Within DFT (PBEsol), a neutral O interstitial in SrTeO4 [I41/a] (24-atom cell, from the pure elements) is found to have an energy of formation of 1.36 eV.

Within DFT (PBEsol), a Co-on-Zn substitution ($\mathrm{Co_{Zn}}$) in cubic zinc telluride (1 out of 27) is found to have a calculated electronic gap between occupied and empty levels of 0.350 eV.

Within DFT (PBEsol), a neutral Hf vacancy defect ($\mathrm{Vac_{Hf}}$) in Hf$_{2}$ZrFe$_{9}$ [R$\bar{3}$m] (calculated in a cell of 36 atoms) is found to have a mean density of states in a window of roughly ±0.4 eV centred on E$_{F}$ of 1.073 states/eV per atom, a spin polarization near the Fermi level of -7.18 %, a total spin magnetic moment of the cell of 39.11 μ_B and a largest local spin magnetic moment μ$_{spin}$ of 1.847 μ_B.

the Sc$_{5}$Rh$_{4}$Sn (110) surface [P4/mmm] (slab thickness = 8.9 Å) was studied in DFT (r2SCAN), where its calculated E$_{g}$ equals 0.00 eV.

An Y-on-Ti substitution ($\mathrm{Y_{Ti}}$) in Ti$_{3}$Ni$_{4}$ [R$\bar{3}$] (1 out of 12) was studied in hybrid DFT (HSE06), where its mean density of states in a window of roughly ±0.4 eV centred on E$_{F}$ equals 0.490 states/eV per atom.

Within PBEsol+DMFT, CaMnRuGe$_{2}$ [I$\bar{4}$m2] is found to have a calculated E$_{g}$ of 0.00 eV.

Within DFT (PBEsol), the KBaSb (110) surface [F$\bar{4}$3m] (slab thickness = 14.4 Å) is found to have an electron affinity (EA) of 2.26 eV.

Within PET-OMat-S (machine-learned potential), the (10-10) surface of YRu2 [P63/mmc] (4.5 Å film) is found to have an E$_{surf}$ of 1.68 J/m².

Within DFT (PBEsol), the (100) surface of Mn2FeCo [I-4m2] (5.2 Å film) (remark: doubtful) is found to have a mean density of states in a window of roughly ±0.2 eV centred on E$_{F}$ of 1.383 states/eV per atom, a spin polarization near the Fermi level of -24.98 % and a largest local spin magnetic moment μ$_{spin}$ of 3.106 μ_B.

A Li-on-Sn substitution ($\mathrm{Li_{Sn}}$) in hexagonal Ti$_{3}$Sn (1 out of 6) was studied in DFT (r2SCAN), where its substitutional energy equals 2.50 eV.

Within WC, a (010)-cut slab of Ba$_{3}$In$_{2}$Bi$_{4}$ (around 7 Å in thickness, indices relative to the ordered structure's axes, outermost In exchanged for Ga) is found to have an electron affinity (EA) of 3.09 eV.

C15 Laves phase BaPt$_{2}$ was studied in DFT (r2SCAN), where its mean density of states in a window of roughly ±0.4 eV centred on E$_{F}$ equals 0.437 states/eV per atom.